{"formula": "TaN", "sg": "P-62m", "case": "Al migration by the vacancy mechanism, on Ta's site, paired with a vacancy of Ta", "xc": "PBEsol on r2SCAN geometries", "remark": "the same calculation in r2SCAN missed its lab check; may not be converged with the cell's size", "Q at fixed vacancy concentration [eV]": 4.19}
{"formula": "cubic RuSi", "sg": "Pm-3m", "case": "vacancy-assisted calcium migration, substitutional on the Ru site, paired with V_Ru", "xc": "RPBE on r2SCAN geometries", "remark": "the same calculation in r2SCAN missed its lab check; may not be converged with the cell's size; an upper bound", "Q at fixed vacancy concentration [eV]": 2.77}
{"formula": "hexagonal Ti3SiC2", "sg": "P6_3/mmc", "case": "vacancy-assisted indium migration, substitutional on the Si site, paired with V_Si", "xc": "optB86b-vdW on r2SCAN geometries", "remark": "the same calculation in r2SCAN missed its lab check", "Q at fixed vacancy concentration [eV]": 0.93}
{"formula": "orthorhombic MoN", "sg": "Pnma", "case": "vacancy-assisted palladium migration, Mo-site substitution plus Mo vacancy, b < c < a cell convention", "xc": "r²SCAN", "remark": "this method missed its lab check; the perfect host can distort, which makes this less sure; a structure wasn't relaxed in its final electronic state", "Q at fixed vacancy concentration [eV]": 2.19}
{"formula": "tetragonal Al3Nb", "sg": "I4/mmm", "case": "vacancy-assisted tantalum migration, substitutional on the Al site, paired with V_Al", "xc": "PBEsol on r2SCAN geometries", "remark": "the same calculation in r2SCAN missed its lab check; an upper bound", "Q at fixed vacancy concentration [eV]": 0.84}
{"formula": "Ta2C", "sg": "P-3m1", "case": "Ge migration by the vacancy mechanism, on Ta's site, paired with a vacancy of Ta", "xc": "RPBE on r2SCAN geometries", "remark": "the same calculation in r2SCAN missed its lab check", "Q at fixed vacancy concentration [eV]": 2.78}
{"formula": "cubic Ni3Si", "sg": "Pm-3m", "case": "vacancy-assisted indium migration, initial configuration In on Ni site plus V(Ni), ground-state pair has In shifted to the Si site", "xc": "r²SCAN", "remark": "this method missed its lab check; an upper bound", "Q at fixed vacancy concentration [eV]": 0.76}
{"formula": "hexagonal AlTa2C", "sg": "P6_3/mmc", "case": "vacancy-assisted yttrium migration, initial configuration Y on Al site plus V(Al), ground-state pair has Y shifted to the Ta site", "xc": "optB86b-vdW on r2SCAN geometries", "remark": "the same calculation in r2SCAN missed its lab check; an upper bound", "Q at fixed vacancy concentration [eV]": 0.76}
{"formula": "trigonal Al3Ni2", "sg": "P-3m1", "case": "vacancy-assisted germanium migration, substitutional on the Al site, paired with V_Al", "xc": "PBEsol on r2SCAN geometries", "remark": "the same calculation in r2SCAN missed its lab check; an upper bound", "Q at fixed vacancy concentration [eV]": 0.52}
{"formula": "Nb2N", "sg": "P-31m", "case": "Ir migration by the vacancy mechanism, on Nb's site, paired with a vacancy of Nb", "xc": "RPBE on r2SCAN geometries", "remark": "the same calculation in r2SCAN missed its lab check", "Q at fixed vacancy concentration [eV]": 2.27}
{"formula": "orthorhombic RhSi", "sg": "Pnma", "case": "vacancy-assisted lithium migration, Si sublattice, paired with V_Si, lattice parameters b < a < c", "xc": "optB86b-vdW on r2SCAN geometries", "remark": "the same calculation in r2SCAN missed its lab check", "Q at fixed vacancy concentration [eV]": 0.53}
{"formula": "V2N", "sg": "P-31m", "case": "Ti migration by the vacancy mechanism, on V's site, paired with a vacancy of V", "xc": "RPBE on r2SCAN geometries", "remark": "the same calculation in r2SCAN missed its lab check; a lower path may be missing", "Q at fixed vacancy concentration [eV]": 2.45}
{"formula": "cubic AlSc", "sg": "Pm-3m", "case": "vacancy-assisted tin migration, substitutional on the Al site, paired with V_Al", "xc": "PBEsol on r2SCAN geometries", "remark": "the same calculation in r2SCAN missed its lab check; the whole cell distorts, so it may depend on the cell's size; an upper bound", "Q at fixed vacancy concentration [eV]": 2.38}
{"formula": "cubic Al2Pt", "sg": "Fm-3m", "case": "vacancy-assisted cadmium migration, substitutional on the Al site, paired with V_Al", "xc": "optB86b-vdW on r2SCAN geometries", "remark": "the same calculation in r2SCAN missed its lab check", "Q at fixed vacancy concentration [eV]": 0.76}
{"formula": "cubic AlRh", "sg": "Pm-3m", "case": "vacancy-assisted tungsten migration, substitutional on the Rh site, paired with V_Rh", "xc": "PBEsol on r2SCAN geometries", "remark": "the same calculation in r2SCAN missed its lab check", "Q at fixed vacancy concentration [eV]": 3.71}
{"formula": "MoSi2", "sg": "I4/mmm", "case": "Sb migration by the vacancy mechanism, on Si's site, paired with a vacancy of Si", "xc": "r²SCAN", "remark": "this method missed its lab check; may not be converged with the cell's size", "Q at fixed vacancy concentration [eV]": -0.06}
{"formula": "cubic AlIr", "sg": "Pm-3m", "case": "vacancy-assisted tantalum migration, substitutional on the Ir site, paired with V_Ir", "xc": "PBEsol on r2SCAN geometries", "remark": "the same calculation in r2SCAN missed its lab check; an upper bound", "Q at fixed vacancy concentration [eV]": 4.67}
{"formula": "hexagonal ZrB2", "sg": "P6/mmm", "case": "vacancy-assisted sodium migration, substitutional on the Zr site, paired with V_Zr", "xc": "optB86b-vdW on r2SCAN geometries", "remark": "the same calculation in r2SCAN missed its lab check; may not be converged with the cell's size; a lower, disordered structure isn't counted", "Q at fixed vacancy concentration [eV]": 5.34}
{"formula": "tetragonal Al3Ru2", "sg": "I4/mmm", "case": "vacancy-assisted palladium migration, initial configuration Pd on Al site plus V(Al), ground-state pair has Pd shifted to the Ru site", "xc": "PBEsol on r2SCAN geometries", "remark": "the same calculation in r2SCAN missed its lab check; an upper bound", "Q at fixed vacancy concentration [eV]": 0.79}
{"formula": "hexagonal Pd2Si", "sg": "P-62m", "case": "vacancy-assisted tin migration, substitutional on the Pd site, paired with V_Pd", "xc": "r²SCAN", "remark": "this method missed its lab check; an upper bound", "Q at fixed vacancy concentration [eV]": 0.99}
{"formula": "hexagonal WC", "sg": "P-6m2", "case": "vacancy-assisted rhodium migration, substitutional on the W site, paired with V_W", "xc": "RPBE on r2SCAN geometries", "remark": "the same calculation in r2SCAN missed its lab check", "Q at fixed vacancy concentration [eV]": 3.21}
{"formula": "cubic NiSi2", "sg": "Fm-3m", "case": "vacancy-assisted zinc migration, substitutional on the Si site, paired with V_Si", "xc": "RPBE on r2SCAN geometries", "remark": "the same calculation in r2SCAN missed its lab check; an upper bound", "Q at fixed vacancy concentration [eV]": 1.40}
{"formula": "orthorhombic Ni2Si", "sg": "Pnma", "case": "vacancy-assisted beryllium migration, Ni sublattice, paired with V_Ni, lattice parameters b < a < c", "xc": "PBEsol on r2SCAN geometries", "remark": "the same calculation in r2SCAN missed its lab check", "Q at fixed vacancy concentration [eV]": 1.19}
{"formula": "NbB2", "sg": "P6/mmm", "case": "Sn migration by the vacancy mechanism, on Nb's site, paired with a vacancy of Nb", "xc": "PBEsol on r2SCAN geometries", "remark": "the same calculation in r2SCAN missed its lab check", "Q at fixed vacancy concentration [eV]": 4.79}
{"formula": "cubic AlOs", "sg": "Pm-3m", "case": "vacancy-assisted platinum migration, substitutional on the Os site, paired with V_Os", "xc": "PBEsol on r2SCAN geometries", "remark": "the same calculation in r2SCAN missed its lab check; an upper bound", "Q at fixed vacancy concentration [eV]": 2.99}